First-principles data

Crystal; Space group; System; Method; Remark; Result
PoSbBr; #156; two-dimensional structure, 1 layer; rVV10; -; hole mass (harmonic mean over directions) 0.859 m_e
ordered SnMoS₂.₅Se₁.₅; #8; -; r²SCAN+D3(BJ); doubtful; hole mass (harmonic mean over directions) 1.013 m_e
AgBC4P2N2; Cmm2; -; r2SCAN; -; hole mass (harmonic mean over directions) 1.744 m_e
RbHgTlCl₆; #149; -; r2SCAN; doubtful; hole mass (harmonic mean over directions) 4.056 m_e
InBiS; C2/m; sheet, 1 layer; r²SCAN+D3(BJ)+SOC; -; hole mass (harmonic mean over directions) 0.207 m_e
Ba2AuP; R3m; -; r²SCAN+SOC; doubtful; hole mass (harmonic mean over directions) 2.401 m_e
ZnPSeS2; C2/m; -; r²SCAN+D3(BJ); -; hole mass (harmonic mean over directions) 0.628 m_e
Mg2VI6; C2/m; sheet, 2 layers; rVV10; doubtful; hole mass (harmonic mean over directions) 3.456 m_e
Sn₃Mg₂Se₂Te₃; #71; -; r2SCAN; -; hole mass (harmonic mean over directions) 0.124 m_e
NaBa₄Ta₃O₁₂; #229; -; PBEsol; doubtful; hole mass (harmonic mean over directions) 3.296 m_e
ordered Cd₀.₂₅Mg₀.₂₅Hg₀.₂₅Zn₀.₂₅S; #5; -; r2SCAN; -; "hole mass (harmonic mean over directions) 0.413 m_e; energy of mixing from CdHg2ZnS4 and CdMg2ZnS4 in the C2 structure 3.698 meV/atom"
SrB2C2; I4/mcm; -; HSE06; -; "hole mass (harmonic mean over directions) 0.489 m_e; shear modulus (Hill average) 98.41 GPa; Young's modulus (Hill average) 237.8 GPa; elastic constant C11 390.3 GPa; elastic constant C12 199.5 GPa; elastic constant C13 21.48 GPa"
As₄Se₃SBr₄; #8; -; r²SCAN+D3(BJ); -; "hole mass (harmonic mean over directions) 1.131 m_e; energy of mixing from AsSBr and AsSeBr in the P21/m structure 1.366 meV/atom"
KPb₂C₂O₆F; #194; two-dimensional structure, 1 layer; LDA; doubtful; hole mass (harmonic mean over directions) 1.839 m_e
CaBi₂O₄; #166; two-dimensional structure, 2 layers; rev-vdW-DF2; -; hole mass (harmonic mean over directions) 1.096 m_e
ordered WS₁.₅Se₀.₅; #8; two-dimensional structure, 2 layers; optB88-vdW; -; hole mass (harmonic mean over directions) 1.181 m_e
LaZrSbO₆; #149; -; EV93; doubtful; hole mass (harmonic mean over directions) 2.010 m_e
BaSrLaTaO₆; #8; -; SCAN; doubtful; hole mass (harmonic mean over directions) 3.277 m_e
YScGa₆Al₄N₁₂; #5; -; HLE17; -; hole mass (harmonic mean over directions) 2.286 m_e
AuInTe₂; #121; -; r2SCAN; -; hole mass (harmonic mean over directions) 0.436 m_e
KLaSSe; #160; -; GAM; -; hole mass (harmonic mean over directions) 0.968 m_e
RbLi₂AcBiSb; #12; -; mBEEF; -; hole mass (harmonic mean over directions) 0.276 m_e
ordered Mg₀.₇₅Zn₀.₂₅CN₂; #166; -; vdW-DF2; doubtful; hole mass (harmonic mean over directions) 1.020 m_e
ordered ZnSi₀.₅Ge₀.₅P₁.₅Sb₀.₅; #1; -; PBEsol; -; "hole mass (harmonic mean over directions) 0.201 m_e; shear modulus (Hill average) 45.33 GPa; Young's modulus (Hill average) 113.6 GPa; highest zone-centre vibration of the computed cell 455.9 cm⁻¹; energy of mixing from Zn2Si2P3Sb and Zn2Ge2P3Sb in the C2 structure -0.044 meV/atom; Poisson's ratio (Hill average) 0.253"